- TiRhCoZn (space group F-43m), (110) surface, 8.3 Å film: GGA-PBEsol surface energy per unit area 2.33 J m⁻²
- ScZrFeSi₂ (space group No. 12): MS0 (remark: doubtful: it includes the strain energy of another functional's geometry) ΔEf -0.67 eV per atom
- Fe₃W (space group No. 221): EAM (force field) average volume per atom 12.2 Å^3/atom
- MgLaY (space group No. 107), point defect Cd(Mg), 1 in 9: r2SCAN meta-GGA density of states N(E) averaged over approximately EF ± 0.4 eV 1.167 states/eV per atom
- AgSnSiAs3 (space group P1): GGA-PBEsol crystallographic density Dx 5.414 g/cm3, average nearest-neighbor distance 2.425 Å, lattice parameter a 7.053 Å, b lattice parameter 7.067 Å, lattice constant c 7.145 Å, mean interatomic distance between tin and its 4 nearest neighbouring atoms 2.648 Å
- (110)-oriented Fr₂Ni₃Te₄ surface (space group No. 69), 5.7 Å film: r²SCAN+rVV10 WF 2.81 eV
- Ti₄Nb₄Rh (space group No. 139): SG4 calculated band gap Eg 0.00 eV
- (110)-oriented Ti₂Ru₃Ni₂Al₃ surface (space group No. 12), 8.0 Å film: GGA-PBEsol WF 4.51 eV
- KBrF₄ (space group No. 140), point defect Cs(K), 1 in 4: WC (remark: doubtful: it includes the strain energy of another functional's geometry) substitutional energy 0.02 eV
- (100)-oriented CsCuF₃ surface (space group No. 140), 12.9 Å film: rev-vdW-DF2 WF 5.61 eV
- (001)-oriented Pt₄Sn surface (space group No. 74), 14.7 Å film: HSE06 hybrid DFT WF 4.91 eV
- rhombohedral Mn₅Al₈, point defect Li(Al) (next to 7 Al and 5 Mn), 1 in 16: HSE06 hybrid DFT density of states N(E) averaged over approximately EF ± 0.4 eV 0.382 states/eV per atom, spin polarization P close to the Fermi level -27.95 %, total magnetic moment per cell 33.26 μ_B, maximum atom-resolved spin moment 3.705 μ_B